Calculated properties

Crystal; Space group; Functional; Result
IrCr; No. 65; r²SCAN; net spin moment 0.00 μ_B/atom
KFr2H3; No. 71; HSE06; theoretical energy gap 3.09 eV